DFT results

VV (q = 0) in 3C-SiC with strain components (+1.5%, +1.5%, 0%) and isotope fractions of 2.7% C-13 and 0.8% Si-29 by r2SCAN with broken-symmetry determinants → zero-spin state above the triplet 0.17 eV
NV⁻ in 3C-SiC at (+2, +2, +2)% strain, 3% ¹³C and 4.7% ²⁹Si by r2SCAN with broken-symmetry determinants → zero-spin state above the triplet 0.19 eV